Computed values

Calculations on the (0001) surface of FeAl2Se4 (space group P-3m1) with r2SCAN+rVV10 yield a γ_surf of 0.12 J/m2. Calculations on rhombohedral Ca3MoO6 (space group R-3) with DFT-HSE06 yield a net magnetization of 0.00 Bohr magnetons per atom. With DFT-HSE06, we obtain for rhombohedral Bi3SbTe6 (space group R3m) a ΔHf of -0.22 eV atom⁻¹. With Meep, on r2SCAN+U with the gap of VASP's G0W0 from r2SCAN, we obtain for monoclinic Cd2Mn3O8 (space group C2/m) (gap: G0W0, wavelength: 365, period: 100, width: 30, height: 150) a wire-grid polarizer extinction ratio at 365 nm of 2.2 dB and a transmittance of the wire-grid polariser at a wavelength of 365 nm of 93 %. With Boltzmann equation in the hybrid HSE06, with O's mass set to 1, we obtain for cubic MgO (space group Fm-3m) (temperature: 300, mass of: O, mass: 1.0) an orientationally averaged κph at T = 300 K from the BTE with HSE06 force constants and an artificial mass for one element of 92.92 W m-1 K-1, a κL along the highest-κL direction with one element's mass modified (BTE, HSE06, 300 K) of 92.92 W m-1 K-1, a phonon thermal conductivity κph in the lowest-κ direction at 300 K, from the Boltzmann equation with the HSE06 hybrid functional and a modified mass for one element of 92.92 W m-1 K-1, a κL,max/κL,min at 300 K (HSE06 phonon BTE, mass of one element altered) of 1.00, an average κL without isotope scattering at 300 K (HSE06 BTE, one element's mass modified) of 168.83 W m-1 K-1 and an average phonon linewidth-to-frequency ratio at 300 K from the HSE06 Boltzmann transport equation with the mass of one element altered of 0.30 %. Calculations on orthorhombic HfSi2Ta3 (space group Fmm2) with linear response in r2SCAN yield an electron-phonon coupling constant λ of 0.44. Calculations on chalcopyrite As2MgSi with a fit to the RPA's screening (on r2SCAN's bands) yield an inverse screening length of 1.17 Å⁻¹. With Boltzmann equation in r2SCAN, with Te's mass set to 79, we obtain for tetragonal Cu3Ga3SiTe8 (space group P-4) (temperature: 300, mass of: Te, mass: 79.0) a wave-like tunneling fraction of the lattice thermal conductivity at 300 K from the Boltzmann transport equation in r2SCAN with the mass of one element altered of 1.82 %, a Γ_4ph/Γ_total of heat-carrying phonons at 300 K (r2SCAN, BTE, mass of one element changed) of 8.5 %, a mean free path Λ50 at which the normalized cumulative κ_lat reaches 0.5 (r²SCAN BTE, one element's mass modified, T = 300 K) of 178.5 nm, an a-axis lattice thermal conductivity κ_lat at 300 K with mass substitution on one element (r2SCAN, phonon BTE) of 6.12 W m-1 K-1, a phonon thermal conductivity along the b axis at T = 300 K from r²SCAN Boltzmann transport calculations with the mass of one atomic species modified of 6.12 W m-1 K-1 and a κL along c at 300 K (r2SCAN BTE, mass of one atomic species changed) of 6.39 W m-1 K-1. Calculations on triclinic BaCr2O14P4 (space group P-1) with r2SCAN+U (remark: without scattering by spins) yield a κph,a (600 K, r2SCAN+U BTE) of 2.45 W m-1 K-1, a b-axis κL at 600 K from the phonon BTE with r2SCAN+U of 2.38 W m-1 K-1, a phonon thermal conductivity in the c direction at 600 K from the BTE with r2SCAN+U force constants of 2.51 W m-1 K-1, a lattice thermal conductivity along the most conductive direction at 600 K (BTE, r2SCAN+U) of 2.58 W m-1 K-1 and a directionally averaged isotopically pure lattice thermal conductivity κ_lat at 600 K from the Boltzmann transport equation with r²SCAN+U of 2.45 W m-1 K-1. Calculations on trigonal AgBi4Te7 (space group P-3m1) with Boltzmann equation in r2SCAN+rVV10 (remark: without scattering by electrons; metallic, and in good metals electrons carry most of the heat; the lattice part leaves out scattering by electrons, so may be too high) yield a direction-averaged lattice contribution to the thermal conductivity at 300 K from Boltzmann transport theory at the r2SCAN level of 0.95 W m-1 K-1. Calculations on stannite Cu2ZnSiTe4 (space group I-42m) (temperature: 300, mass of: Si, mass: 69.7) with Boltzmann equation in r2SCAN, with Si's mass set to 69.7 yield an average lattice thermal conductivity at 300 K (BTE, r2SCAN) with the atomic mass of one element changed of 9.02 W m-1 K-1, a lattice thermal conductivity along the most conductive direction at 300 K (BTE, r2SCAN, atomic mass of one element changed) of 9.57 W m-1 K-1, a r2SCAN BTE phonon thermal conductivity κph in the direction of poorest heat conduction at 300 K, with one element assigned a different mass of 7.93 W m-1 K-1, a lattice thermal conductivity anisotropy κ_max/κ_min at 300 K with one element's mass changed (BTE, r2SCAN) of 1.21, a r2SCAN BTE isotope-pure κph at T = 300 K, averaged over directions, with one element assigned a different mass of 9.21 W m-1 K-1 and a mean phonon Γ/ω at 300 K (r2SCAN BTE, atomic mass of one species altered) of 1.10 %. With strained cells' stresses (r2SCAN+rVV10), we obtain for Cu2InGaTe4 (space group I-4) (temperature: 600, bands: hse06, carriers: holes, doping: 19) a longitudinal elastic modulus (AMSET input) of 87 GPa. With DFT-r2SCAN, we obtain for half-Heusler MgPtSb (space group F-43m) a plasma energy (minimum over polarisation directions) of 6.27 eV, a ratio of the second-largest to the largest principal plasma energy of 1, a solar absorptance αs (flat surface) of 39 %, a visible light transmission (VLT) at 10 nm film thickness of 74 %, a localised surface plasmon Q factor (−ε1/ε2) for 633 nm light of 1.04 and a reflectivity at 633 nm of 54 %. With DFT-r2SCAN, we obtain for cubic AlFeNb6 (space group Pm-3) a ΔHf of -0.11 eV atom⁻¹. With AMSET without the carriers' screening of phonons (r2SCAN's bands fitted to HSE06's, with spin-orbit coupling), we obtain for Cu2Ga2Se3S (space group C2) a μn at 600 K from AMSET of 288 cm²/Vs, a Seebeck coefficient calculated with AMSET at 600 K and an electron concentration of 10¹⁹ cm⁻³ of -159 μV/K, a μe (AMSET, 600 K, second-best axis) of 291 cm²/Vs, a polar optical phonon scattering rate of electrons in the pure crystal at 600 K of 35.5 per ps, a POP share of the total electron scattering rate at 600 K (pure crystal) of 93 % and an electrical conductivity at an electron concentration of 10¹⁹ cm⁻³ and 600 K (AMSET) of 296 S/cm. Calculations on rhombohedral NiO2Zn (space group R-3m) with r2SCAN+U yield a volume per atom of 9.4 Å3/atom. Calculations on rhombohedral Mg7Nd2 (space group R-3m) with r2SCAN+rVV10 yield a ΔHf of -0.07 eV atom⁻¹. With r2SCAN+U, we obtain for triclinic Li4Mn2O16Ti3V3 (space group P1) a bulk modulus K of 122 GPa. Calculations on the (10-1) surface of NaLiZn3O4 (space group Cm) with DFT-r2SCAN (remark: may be polar) yield a γ_surf of 0.95 J/m2. With DFT-r2SCAN, we obtain for the monoclinic Ba2Cu2S5Th(100) surface (space group C2/m) a γ_surf of 0.53 J/m2. Calculations on tetragonal F10Mg3Tl4 (space group I4/mmm) with HSE06+D3 yield a volume per atom of 14.6 Å3/atom. Calculations on orthorhombic Cu2GeS2Se (space group Imm2) with r2SCAN+rVV10 yield a net magnetization of 0.00 Bohr magnetons per atom. Calculations on orthorhombic Ag2GeS2Se (space group Cmc2_1) with HSE06+D3 yield a calculated Eg^dir of 1.59 eV, a crystal density of 5.27 g/cc and a formation energy with respect to competing phases of 20 meV/atom. Calculations on orthorhombic In4Mg5Pd2 (space group Pbam) with DFT-r2SCAN yield an elastic shear modulus of 26 GPa and a modulus of elasticity in tension of 69 GPa.